First-principles data

With r²SCAN+rVV10 on rescaled rev-vdW-DF2 geometries, we obtain for outward migration of carbon at Ru(101̄1) (1.5 × 10¹⁴ C atoms/cm², migration from the most favorable site 2.15–4.3 Å deep to the most favorable one no deeper than 2.15 Å) (remark: the same calculation in rev-vdW-DF2 missed its lab check) an effective barrier for the overall process, ZPE not included of 1.65 eV.

Calculations on the etch step (*O)3Si(OH) + HF(g) + NH3(g) → (*O)2SiF(OH) + *OH + NH3(g) (HF breaking the Si-O back bond, with NH3 as the proton's relay) on hydroxylated α-quartz SiO₂(101̄0) with 7.6 vicinal silanols nm⁻² (simulation box with 1.31 nm² in-plane area) with HSE06-D3(BJ)//r²SCAN+rVV10 with a ωB97M-V cluster correction (remark: r2SCAN+rVV10 missed its lab check on barriers; a better way to the gas may need less; a higher saddle may lie on the way; a proton is already shared or passed in the adsorbed state) yield an overall E_a (max. rise from any state to a later one, incl. desorption) of 2.09 eV.